Relaxed structures from a DFT study of Al on Si's site at the perfect screw dislocation in SiC (F-43m)

They can include metastable forms and reference structures, such as a clean host or a free molecule. Learned potentials proposed many of the starting structures, and made any amorphous part.

The defect in the dipole's cell (AlC288Si287, net moment 1 μB), relaxed in r2SCAN:
576
Lattice="16.3671 -15.1168 1.5399 15.8743 15.1168 -1.5401 0 0 12.3218" pbc="T T T"
Si 23.153 7.874 -0.754
C 10.641 7.188 -0.561
C 21.358 7.282 -0.6
Si 10.643 5.305 -0.513
Si 12.422 7.831 -0.458
Si 19.55 10.427 -0.463
C 14.235 4.709 -0.378
C 19.579 4.763 -0.443
Si 16.009 5.359 -0.375
C 16 7.246 -0.409
Si 17.778 7.893 -0.441
C 12.418 9.717 -0.429
C 17.77 9.782 -0.399
Si 14.192 10.367 -0.362
Si 14.262 2.823 -0.268
C 14.173 12.252 -0.252
Si 15.936 12.911 -0.223
Si 31.343 0.308 0.017
C 15.882 14.797 -0.03
C 10.923 -0.391 0.051
Si 4.423 0.37 0.067
C 19.78 -2.803 0.323
Si 10.877 -2.279 0.297
C 4.374 2.25 0.298
Si 27.688 2.785 0.317
Si 21.561 -2.163 0.395
C 25.904 2.126 0.399
C 9.128 -2.989 0.523
Si 6.147 2.869 0.505
Si 9.095 -4.816 0.599
C 6.143 4.755 0.586
C 23.4 -5.344 0.678
Si 24.064 5.351 0.686
C 24.065 7.237 0.732
C 7.284 -5.359 0.837
Si 7.937 5.339 0.82
C 7.942 7.228 0.778
Si 25.185 -4.741 0.92
C 22.256 4.794 0.899
Si 9.737 7.826 0.934
C 25.164 -2.814 1.001
Si 22.251 2.934 0.979
Si 20.462 7.91 0.981
C 20.46 9.8 1.031
Si 5.422 -2.135 1.142
C 8.271 -0.461 1.122
C 9.805 2.145 1.078
C 11.552 4.684 1.072
Si 13.331 5.328 1.137
Si 18.683 5.386 1.108
C 13.322 7.214 1.099
C 18.679 7.273 1.081
Si 15.099 7.862 1.132
Si 11.516 10.345 1.097
C 3.65 -2.797 1.199
Si 26.953 -2.247 1.217
C 20.49 2.252 1.212
Si 11.576 2.796 1.182
C 16.908 4.738 1.174
C 15.089 9.749 1.169
Si 16.864 10.399 1.168
C 15.163 2.195 1.309
Si 16.929 2.851 1.284
C 16.837 12.285 1.282
C 26.85 -0.37 1.454
C 18.747 -0.291 1.539
Si 1.753 0.341 1.547
Si 9.947 0.267 1.464
Si 15.224 0.308 1.515
Si 28.654 0.283 1.543
Si 20.487 0.361 1.49
C 5.318 -0.255 1.575
C 13.472 -0.35 1.56
C 15.411 -12.921 1.745
Si 17.177 -12.265 1.77
C 17.082 -2.833 1.773
Si 13.518 -2.235 1.75
Si 18.848 -2.176 1.796
C 28.6 2.164 1.804
Si 3.475 2.876 1.841
C 17.155 -10.379 1.877
Si 13.576 -9.792 1.913
Si 18.93 -9.733 1.941
Si 15.345 -7.257 1.919
C 15.335 -5.37 1.884
Si 17.11 -4.72 1.886
C 11.754 -2.887 1.853
C 11.794 -10.438 1.975
C 13.566 -7.904 1.953
C 18.925 -7.846 1.97
C 20.705 -5.319 2.025
Si 11.764 -4.771 1.957
Si 8.181 -2.248 2.009
Si 9.985 -7.283 2.118
Si 20.708 -7.208 2.069
C 9.985 -5.405 2.119
C 22.507 -2.793 2.071
Si 6.998 0.445 2.107
C 7.053 2.309 2.098
Si 24.978 2.81 2.086
Si 22.498 -4.696 2.158
C 24.989 4.705 2.15
Si 23.156 7.881 2.327
Si 6.377 -4.694 2.441
C 23.183 2.366 2.442
C 8.858 4.697 2.434
C 26.106 -5.412 2.475
C 6.386 -2.792 2.537
Si 8.859 2.805 2.498
Si 21.362 5.395 2.489
C 10.637 7.204 2.52
C 21.362 7.279 2.486
Si 24.313 -2.257 2.613
C 19.581 4.764 2.639
Si 10.645 5.315 2.567
Si 12.42 7.837 2.621
Si 17.777 7.891 2.639
Si 19.548 10.421 2.617
C 27.873 -2.886 2.741
Al 23.07 0.457 2.658
C 14.231 4.704 2.702
Si 16.007 5.356 2.705
C 15.998 7.243 2.671
C 12.412 9.724 2.65
C 17.768 9.778 2.68
Si 14.188 10.371 2.718
Si 2.728 -2.174 2.805
Si 29.638 -2.234 2.844
C 12.481 2.16 2.786
C 17.827 2.227 2.844
Si 14.254 2.816 2.813
Si 19.592 2.879 2.75
C 14.164 12.258 2.828
Si 15.93 12.913 2.859
C 29.596 -0.348 3.031
Si 12.534 0.279 3.049
C 10.731 -0.375 3.136
C 2.631 -0.291 3.055
C 16.123 -0.321 3.083
C 21.34 -0.304 3.06
Si 17.868 0.339 3.05
Si 26.068 0.258 3.136
Si 31.347 0.309 3.077
Si 4.366 0.361 3.14
C 15.869 14.799 3.054
C 18.076 -12.89 3.288
Si 14.501 -12.3 3.318
C 14.418 -2.865 3.306
Si 16.18 -2.207 3.278
C 14.477 -10.412 3.429
Si 16.253 -9.762 3.426
Si 14.438 -4.75 3.416
C 19.755 -2.819 3.403
Si 10.834 -2.251 3.377
C 4.372 2.251 3.379
Si 27.695 2.796 3.409
C 19.827 -10.358 3.489
C 16.243 -7.875 3.461
Si 12.67 -7.282 3.511
Si 18.022 -7.23 3.493
C 12.666 -5.398 3.483
C 18.01 -5.344 3.453
Si 19.789 -4.701 3.519
Si 21.519 -2.145 3.461
C 24.45 -0.519 3.508
C 25.925 2.144 3.507
Si 10.896 -9.802 3.562
Si 21.607 -9.727 3.631
C 10.892 -7.92 3.612
C 21.606 -7.847 3.642
C 9.045 -2.818 3.599
Si 6.136 2.924 3.596
Si 9.065 -4.742 3.677
C 6.138 4.783 3.674
Si 23.398 -7.251 3.804
C 23.404 -5.369 3.759
Si 24.061 5.34 3.762
C 24.063 7.23 3.809
C 7.279 -5.344 3.919
Si 7.941 5.344 3.903
C 7.944 7.229 3.862
Si 25.218 -4.835 4.002
C 22.263 4.758 3.996
Si 9.739 7.822 4.036
C 25.254 -3.018 4.09
Si 22.263 2.87 4.061
Si 20.458 7.907 4.062
C 20.453 9.792 4.113
Si 5.423 -2.157 4.221
C 9.785 2.117 4.181
C 11.546 4.674 4.152
Si 13.328 5.323 4.217
Si 18.682 5.384 4.188
C 13.32 7.212 4.177
C 18.676 7.27 4.162
Si 15.099 7.861 4.211
C 15.09 9.749 4.247
Si 11.517 10.337 4.191
Si 16.866 10.4 4.247
C 3.65 -2.808 4.277
Si 26.997 -2.282 4.302
C 20.488 2.247 4.291
Si 11.566 2.781 4.269
C 16.906 4.738 4.254
C 15.162 2.194 4.387
Si 16.927 2.851 4.363
C 16.84 12.288 4.359
C 27.059 -0.39 4.547
Si 20.507 0.357 4.543
C 13.47 -0.354 4.609
C 5.26 -0.29 4.632
C 18.752 -0.29 4.633
Si 1.751 0.341 4.638
Si 15.219 0.306 4.579
Si 28.746 0.28 4.629
Si 6.98 0.418 4.623
Si 9.901 0.242 4.723
C 15.411 -12.922 4.822
Si 17.177 -12.267 4.848
Si 13.513 -2.239 4.819
C 11.749 -2.894 4.91
C 17.079 -2.834 4.858
Si 18.844 -2.175 4.875
C 28.622 2.165 4.884
Si 3.474 2.876 4.924
C 17.154 -10.381 4.957
Si 13.577 -9.789 4.996
Si 18.93 -9.736 5.022
C 13.568 -7.902 5.036
C 18.922 -7.851 5.05
Si 15.345 -7.256 5.002
C 15.334 -5.369 4.968
Si 11.761 -4.777 5.026
Si 17.109 -4.721 4.968
C 11.799 -10.431 5.06
Si 20.705 -7.217 5.148
C 20.697 -5.333 5.102
C 22.485 -2.829 5.122
Si 9.982 -7.288 5.179
C 9.981 -5.408 5.168
Si 22.486 -4.715 5.227
C 24.41 -0.499 5.168
C 7.043 2.24 5.157
Si 24.964 2.794 5.164
C 24.969 4.691 5.234
Si 8.174 -2.3 5.266
Si 23.153 7.871 5.407
Si 6.367 -4.708 5.529
Si 24.3 -2.323 5.501
C 8.85 4.689 5.513
C 26.108 -5.42 5.593
C 6.367 -2.821 5.639
C 8.264 -0.47 5.608
C 23.164 2.229 5.569
Si 8.839 2.796 5.577
Si 10.643 5.303 5.649
Si 21.358 5.396 5.563
C 10.642 7.184 5.603
C 21.359 7.276 5.563
C 19.579 4.761 5.719
Si 12.422 7.829 5.703
Si 17.778 7.894 5.719
C 12.42 9.714 5.733
Si 19.55 10.427 5.697
C 27.875 -2.897 5.847
Si 19.591 2.876 5.825
C 14.234 4.709 5.783
Si 16.009 5.359 5.785
C 15.999 7.246 5.752
C 17.769 9.782 5.761
Si 14.193 10.366 5.799
Si 2.733 -2.168 5.884
Si 29.638 -2.238 5.937
C 12.499 2.164 5.867
C 17.824 2.227 5.925
Si 14.262 2.822 5.893
C 14.175 12.252 5.909
Si 15.937 12.911 5.938
Si 26.036 0.234 6.034
C 29.601 -0.353 6.146
C 2.661 -0.284 6.139
C 21.377 -0.295 6.13
Si 12.617 0.279 6.128
Si 17.857 0.339 6.126
Si 23.104 0.405 6.123
C 15.883 14.797 6.132
C 10.923 -0.392 6.212
C 16.104 -0.32 6.166
Si 31.347 0.308 6.178
Si 4.423 0.37 6.228
C 18.074 -12.89 6.37
Si 14.51 -12.294 6.4
C 14.407 -2.861 6.387
Si 16.172 -2.206 6.358
C 14.483 -10.408 6.51
Si 16.257 -9.76 6.507
C 16.246 -7.874 6.541
C 18.014 -5.341 6.534
Si 14.432 -4.748 6.497
C 19.767 -2.812 6.48
Si 10.877 -2.28 6.459
Si 21.541 -2.162 6.536
C 4.374 2.25 6.459
Si 27.688 2.781 6.479
C 19.828 -10.356 6.571
Si 10.887 -9.805 6.642
Si 12.664 -7.281 6.592
Si 18.024 -7.228 6.573
C 12.656 -5.394 6.564
Si 19.794 -4.699 6.597
C 25.907 2.115 6.566
Si 21.607 -9.72 6.722
C 10.88 -7.913 6.693
C 21.608 -7.839 6.727
C 9.127 -2.99 6.684
Si 6.147 2.869 6.666
C 6.143 4.755 6.747
C 23.401 -5.349 6.838
Si 9.094 -4.817 6.76
Si 24.063 5.346 6.844
Si 23.402 -7.241 6.886
C 7.943 7.228 6.94
C 24.064 7.233 6.893
C 7.284 -5.362 6.998
Si 7.938 5.339 6.982
Si 25.19 -4.754 7.082
Si 22.257 2.92 7.135
C 22.26 4.782 7.067
Si 9.738 7.825 7.098
Si 20.462 7.91 7.141
C 25.173 -2.836 7.163
C 9.805 2.144 7.24
C 11.552 4.683 7.234
C 18.678 7.273 7.242
C 20.459 9.8 7.191
Si 5.422 -2.135 7.303
C 8.271 -0.461 7.283
Si 11.576 2.795 7.344
C 16.907 4.739 7.335
Si 13.331 5.327 7.298
Si 18.683 5.386 7.267
C 13.322 7.214 7.261
Si 15.099 7.862 7.294
C 15.09 9.748 7.33
Si 11.519 10.341 7.259
Si 16.864 10.399 7.329
C 3.65 -2.797 7.359
Si 26.96 -2.256 7.379
C 20.491 2.251 7.37
Si 16.928 2.852 7.444
C 16.837 12.285 7.443
C 15.163 2.195 7.472
C 26.866 -0.378 7.618
Si 9.947 0.267 7.626
Si 20.487 0.361 7.618
C 13.472 -0.35 7.725
C 5.318 -0.255 7.736
C 18.752 -0.292 7.706
Si 1.754 0.341 7.709
Si 15.223 0.309 7.68
Si 28.664 0.279 7.703
C 15.413 -12.921 7.906
Si 17.178 -12.265 7.931
C 17.082 -2.833 7.935
Si 13.518 -2.236 7.913
C 17.155 -10.378 8.038
C 15.335 -5.37 8.046
Si 17.11 -4.72 8.046
C 11.754 -2.888 8.015
Si 18.848 -2.176 7.952
C 28.604 2.162 7.964
Si 3.475 2.877 8.001
C 11.792 -10.441 8.137
Si 13.575 -9.793 8.074
Si 18.931 -9.732 8.102
C 13.566 -7.905 8.114
C 18.925 -7.845 8.13
Si 15.345 -7.257 8.08
Si 11.763 -4.772 8.119
Si 20.708 -7.207 8.229
C 20.706 -5.317 8.184
C 22.508 -2.795 8.222
Si 8.181 -2.248 8.17
Si 24.984 2.807 8.242
Si 9.984 -7.285 8.278
C 9.985 -5.406 8.28
Si 22.498 -4.697 8.314
Si 6.998 0.445 8.267
C 7.053 2.309 8.259
C 24.981 4.698 8.312
Si 23.156 7.882 8.486
C 26.108 -5.414 8.64
Si 6.377 -4.694 8.601
Si 23.126 0.444 8.623
C 23.176 2.31 8.633
C 8.858 4.697 8.595
Si 21.36 5.4 8.648
C 21.362 7.282 8.645
C 6.385 -2.792 8.698
Si 24.307 -2.259 8.741
Si 8.859 2.805 8.659
Si 10.645 5.315 8.729
C 10.637 7.205 8.683
C 19.581 4.765 8.799
C 15.998 7.243 8.833
Si 12.42 7.837 8.783
Si 17.777 7.891 8.8
C 12.413 9.723 8.813
C 17.769 9.778 8.841
Si 19.548 10.422 8.777
C 27.877 -2.89 8.904
C 12.481 2.161 8.947
Si 19.593 2.882 8.906
C 14.231 4.704 8.864
Si 16.007 5.356 8.866
Si 14.189 10.37 8.88
Si 2.728 -2.173 8.966
Si 29.641 -2.236 9.005
C 17.83 2.229 9.005
Si 14.254 2.816 8.975
C 14.165 12.257 8.991
Si 15.93 12.913 9.021
C 2.631 -0.291 9.216
C 16.131 -0.319 9.249
C 21.448 -0.252 9.19
C 29.597 -0.35 9.194
Si 12.533 0.28 9.212
Si 17.877 0.343 9.211
Si 31.349 0.309 9.24
C 15.868 14.799 9.217
C 10.731 -0.375 9.298
Si 26.082 0.268 9.279
Si 4.366 0.361 9.301
C 18.077 -12.889 9.449
Si 16.184 -2.205 9.44
Si 14.504 -12.299 9.479
C 14.421 -2.864 9.468
Si 10.834 -2.251 9.539
C 4.372 2.252 9.54
C 14.478 -10.411 9.59
Si 16.255 -9.76 9.587
C 16.245 -7.872 9.622
C 12.666 -5.398 9.644
C 18.016 -5.336 9.614
Si 14.44 -4.749 9.578
C 19.772 -2.798 9.559
Si 21.545 -2.138 9.617
C 24.408 -0.467 9.595
Si 27.702 2.799 9.567
C 19.828 -10.356 9.65
Si 10.895 -9.805 9.722
Si 12.67 -7.283 9.672
Si 18.025 -7.225 9.653
Si 19.797 -4.691 9.678
C 25.93 2.148 9.664
Si 21.608 -9.725 9.792
C 10.89 -7.923 9.773
C 21.607 -7.844 9.803
Si 9.065 -4.741 9.837
C 9.045 -2.818 9.76
Si 6.136 2.925 9.757
C 6.139 4.785 9.834
C 23.405 -5.362 9.918
Si 24.06 5.348 9.922
Si 23.4 -7.247 9.964
C 7.944 7.233 10.023
C 24.063 7.235 9.969
C 7.279 -5.343 10.079
Si 7.941 5.346 10.064
Si 25.217 -4.82 10.158
C 25.248 -2.991 10.235
Si 22.263 2.893 10.209
C 22.262 4.77 10.15
Si 9.737 7.829 10.195
Si 20.457 7.91 10.222
C 9.785 2.118 10.342
C 11.546 4.674 10.313
Si 18.681 5.385 10.349
C 13.32 7.212 10.339
C 18.676 7.271 10.322
C 20.452 9.794 10.273
C 3.649 -2.808 10.438
Si 5.423 -2.156 10.381
C 20.495 2.26 10.45
Si 11.566 2.781 10.431
C 16.907 4.738 10.414
Si 13.328 5.323 10.379
Si 15.099 7.861 10.373
C 15.09 9.749 10.409
Si 11.516 10.341 10.351
Si 16.866 10.4 10.408
Si 26.999 -2.281 10.458
C 15.163 2.195 10.548
Si 16.928 2.852 10.523
C 16.84 12.288 10.521
C 27.045 -0.39 10.701
Si 15.221 0.308 10.74
Si 20.546 0.386 10.686
C 13.472 -0.353 10.77
C 5.26 -0.289 10.793
C 18.793 -0.283 10.788
Si 1.75 0.341 10.8
Si 28.741 0.28 10.788
Si 6.98 0.419 10.784
Si 9.901 0.242 10.884
C 15.412 -12.921 10.983
Si 17.178 -12.266 11.009
C 17.091 -2.827 11.019
Si 13.515 -2.238 10.98
Si 18.861 -2.17 11.038
C 28.622 2.165 11.044
C 17.155 -10.379 11.118
C 15.339 -5.366 11.128
Si 17.115 -4.716 11.129
C 11.751 -2.893 11.071
Si 3.474 2.877 11.085
C 11.8 -10.43 11.221
Si 13.579 -9.787 11.156
Si 18.931 -9.734 11.182
C 13.569 -7.9 11.197
C 18.924 -7.848 11.21
Si 15.348 -7.253 11.162
Si 11.762 -4.775 11.187
Si 9.983 -7.285 11.34
Si 20.707 -7.214 11.308
C 9.982 -5.406 11.329
C 20.701 -5.326 11.262
C 22.488 -2.819 11.284
C 24.388 -0.47 11.265
C 7.043 2.241 11.317
Si 24.973 2.812 11.316
Si 22.489 -4.71 11.388
Si 8.174 -2.299 11.427
C 24.972 4.702 11.392
Si 24.294 -2.3 11.65
C 26.103 -5.407 11.75
Si 6.367 -4.707 11.69
C 23.163 2.274 11.709
Si 8.839 2.797 11.737
C 8.85 4.69 11.674
Si 21.356 5.405 11.721
C 6.367 -2.82 11.8
C 8.264 -0.47 11.769
C 27.871 -2.893 12.007
Si 2.733 -2.168 12.045
C 12.499 2.165 12.028
Si 19.591 2.879 11.99
Si 29.635 -2.238 12.098
Si 23.087 0.471 12.116
C 17.826 2.228 12.083
Si 26.025 0.252 12.189
C 29.593 -0.352 12.307
C 2.661 -0.284 12.3
C 16.113 -0.318 12.32
C 21.412 -0.279 12.324
Si 12.617 0.28 12.288
Si 17.87 0.342 12.284
C 18.074 -12.889 12.531
C 14.411 -2.859 12.547
Si 16.177 -2.204 12.518
Si 14.511 -12.294 12.56
C 14.483 -10.408 12.67
C 19.828 -10.355 12.732
Si 16.258 -9.759 12.668
C 16.247 -7.872 12.702
Si 18.026 -7.226 12.734
C 12.658 -5.392 12.725
C 18.018 -5.337 12.695
Si 14.435 -4.746 12.657
Si 10.89 -9.799 12.803
Si 12.666 -7.278 12.753
Si 19.799 -4.695 12.761
Si 21.607 -9.718 12.882
C 10.882 -7.909 12.853
C 21.608 -7.837 12.887
Si 23.402 -7.237 13.047
